rVV10 gives a vanadium atom occupying a tantalum lattice site in TaW2MoN4 [P-3m1, no. 164] (1/4 substitution) a DOS near EF (about ±0.4 eV) of 0.443 states/eV per atom.
DFT (PBE) predicts that Zn4SeS3 [P-43m] has a ΔEf of -0.77 eV atom⁻¹.
DFT (PBEsol) predicts that Ge substituting for Al (site 2 of 4) in Al4Te2SeS [P3m1] (1 in 16) (remark: doubtful: it includes the strain energy of another functional's geometry) has a ΔE_sub of 1.50 eV.
DFT-LDA gives a two-dimensional crystal of InSe (indium monoselenide) [R3m, no. 160] (2L) an ionization potential of 5.75 eV.
HSE06 hybrid DFT predicts that a two-dimensional crystal of SbN (antimony nitride) has a theoretical E_gap of 2.64 eV.
r2SCAN meta-GGA gives a tin atom occupying a gallium lattice site (site 3 of 5) in Ga5AlP6 [P3m1, no. 156] (20% Sn doping) a maximum local spin moment of 0.192 Bohr magnetons.
PET-MAD-S 1.6 (machine-learned potential) gives Pb5S4Se [I4/mmm, no. 139] an arithmetic mean of the Voigt and Reuss shear moduli of 26.12 GPa, a Hill Young's modulus EH of 67.56 GPa, a second-order elastic constant C11 of 88.58 GPa, a second-order elastic constant C12 of 57.05 GPa, a second-order elastic constant C13 of 18.24 GPa and a second-order elastic constant C33 of 125.9 GPa.
DFT-LDA predicts that a manganese atom occupying a copper lattice site (site 2 of 2) in Cu2CdSiSe4 [I-4, no. 82] (25% Mn doping) has a total spin magnetic moment of the cell of 4.094 Bohr magnetons and a maximum local spin moment of 3.831 Bohr magnetons.
PBE+D3(BJ) gives a two-dimensional crystal of Sb2Se2Te [R3m, no. 160] (2L) (remark: doubtful) an ionization potential of 5.37 eV.
DFT (PBEsol) predicts that the (001) surface of InCl (indium(I) chloride) [Cmcm, no. 63] (20.3 Å thick) has an ionization potential of 4.90 eV.
PET-OMat-S+D3(BJ) (machine-learned potential) predicts that In2AsSb [P3m1] has a ΔEf of -0.07 eV atom⁻¹.
PET-OMAD-S (machine-learned potential) predicts that Rh3Se8 [R-3, no. 148] has a ΔEf of -0.44 eV atom⁻¹.